Calculated properties

Compound & Symmetry & System & Method & Remark & Result \\
\hline
Co4NiCu3 & R-3m, No. 166 & - & LDA+SOC & - & electronic density of states near the Fermi level (within about 0.2 eV) 1.217 states/eV per atom; largest on-site spin moment 1.501 Bohr magnetons; maximum magnitude of the site-projected orbital moment 0.095 Bohr magnetons \\
TcCuF6 & R-3, No. 148 & - & OFR2 & doubtful: the average over energy may be far from the value at the Fermi level itself, and can even change the other way & electronic density of states near the Fermi level (within about 0.2 eV) 1.484 states/eV per atom \\
Fe3N2 & I4/mmm, No. 139 & - & GGA-PBEsol & - & electronic density of states near the Fermi level (within about 0.2 eV) 0.838 states/eV per atom; spin polarization ratio near the Fermi energy -31.40 %; largest on-site spin moment 2.127 Bohr magnetons \\
Rb2CuNiCl6 & P-3m1, No. 164 & ε_biax = +2% in the (0001) plane & MGGAC & doubtful: the average over energy may be far from the value at the Fermi level itself, and can even change the other way & electronic density of states near the Fermi level (within about 0.2 eV) 0.508 states/eV per atom \\
V2MoGe2 & P4/mbm, No. 127 & - & DFT-LDA & - & electronic density of states near the Fermi level (within about 0.2 eV) 0.945 states/eV per atom \\
Cu2Al3 & P-3m1, No. 164 & ε_biax = -1.6% in the (10-10) plane & r²SCAN & - & electronic density of states near the Fermi level (within about 0.2 eV) 0.214 states/eV per atom; E(ε) − E(0) 5.660 meV per atom; average in-plane stress (tensile positive) -3.850 GPa \\
CuTi2Sb3 & P-4m2 & - & HSE & - & electronic density of states near the Fermi level (within about 0.2 eV) 0.382 states/eV per atom \\
MnNi2Al & Cmmm & on the lattice of MnPt2Al & vdW-DF2 & - & electronic density of states near the Fermi level (within about 0.2 eV) 0.513 states/eV per atom; average vF 4.340 10⁵ m/s; spin polarization ratio near the Fermi energy -0.74 %; largest on-site spin moment 3.642 Bohr magnetons \\
HgPbMg2Te4 & C2/m, No. 12 & - & SG4 & - & electronic density of states near the Fermi level (within about 0.2 eV) 0.234 states/eV per atom \\
Si2Se3 & P-31m, No. 162 & - & LAK & - & electronic density of states near the Fermi level (within about 0.2 eV) 0.344 states/eV per atom \\
MoIr3 & I4/mmm & - & r²SCAN & - & electronic density of states near the Fermi level (within about 0.2 eV) 0.831 states/eV per atom; average vF 4.663 10⁵ m/s \\
Ag5Au2 & C2/m & - & HSE & - & electronic density of states near the Fermi level (within about 0.2 eV) 0.231 states/eV per atom \\